Calculated properties

crystal & case & functional & remark & core-level C 1s binding energy (from the Fermi level, calibrated to one measured line) [eV] \\
\hline
bare RuAl(110) & C atom (in C4H4S; bonded to H and C, and to Al and 2 Ru of the surface) of reacted thiophene (rearranged), coverage 1.00 per nm² & r²SCAN ΔSCF on r²SCAN+rVV10 geometries & its lab check passed, but had no case like this; other products may be lower & 283.59 \\